According to HSE06, a zinc dopant on an aluminum site complexed with a titanium dopant on an aluminum site (Zn<sub>Al</sub>–Ti<sub>Al</sub>) in 2H-aluminium nitride (charge -1, spin 1/2, about Cs symmetry, nucleus: Al with 4 N at 1.85 to 1.90 Å, 3.19 Å from the atom with the most spin, mean of 2 alike) (remark: the isotropic part lacks core polarization) has an isotropic hyperfine parameter a for ²⁷Al of 11.3 MHz and a b(²⁷Al) = (A<sub>∥</sub> − A<sub>iso</sub>)/2 of 0.96 MHz.

At the DD-PBE0 on HSE06 geometries level, Ca on Al's site in α-Al2O3 (space group R-3c) (charge +1, spin 1, about C1 symmetry, nucleus: Al with 6 O at 1.80 to 2.16 Å, 2.16 Å from the atom with the most spin) (remark: the isotropic part lacks core polarization) shows an isotropic hyperfine parameter a for ²⁷Al of -13.3 MHz and a b(²⁷Al) = (A<sub>∥</sub> − A<sub>iso</sub>)/2 of 0.35 MHz.